First-principles data

compound & symmetry & system & theory & remark & Bader charge of the Pt atom (defect charge +1) [e] \\
\hline
MgZn$_7$Se$_8$ & F$\bar{4}$3m, #216 & platinum on the zinc site ($\mathrm{Pt_{Zn}}$), chemically ordered alloy, 4b site, 4 Se neighbors, mean bond length 2.47 Å & r²SCAN & this charge state isn't settled & 0.19 \\